{"compound": "Si(110), with one H on each top Si atom", "system": "recoil ejection of SiH from the surface, kick 25° from the outward normal at a random open azimuth to the group SiH as a whole, which has 3 Si-Si bonds to the surface and whose Si lies 1.22 Å below the highest atom, 1.25 nm² cell at 0 K", "method": "r2SCAN+rVV10 on r2SCAN geometries", "remark": "the same calculation in r2SCAN missed its lab check on differences between elements' cohesive energies", "neutral SiH removal energy at frozen geometry [eV]": 7.47}